Computed values

near-interface Si dangling bond with three Si back-bonds at Al$_{2}$O$_{3}$/Si(001), 0.5 Å into the Si from interface 2, the lower (001) face of Si against Al2O3, total charge 0, reaction: Si• + H2 → Si-H + H | r²SCAN (remark: one path at one site in one model; the same calculation in HSE06 missed its lab check) | total-energy change from separated reactants to separated products: 1.18 eV
SiO2 on Si(001) (model 4), Si dangling bond (backed by three Si, a centre of the Pb family) near the interface, 1.3 Å into the Si from interface 1, total charge 0, reaction: Si• + H2 → Si-H + H | HSE06 (remark: one path at one site in one model; this method missed its lab check) | total-energy change from separated reactants to separated products: 1.10 eV
an N dangling bond (backed by three Ga) near the interface of Si3N4 on the polar faces of GaN, 0.9 Å into the GaN from interface 2, the N face, (000-1), of GaN against Si3N4, total charge 0, reaction: N• + H2 → N-H + H | RPBE (remark: one path at one site in one model; an end point may not be fully relaxed; not checked against measurements) | total-energy change from separated reactants to separated products: -0.04 eV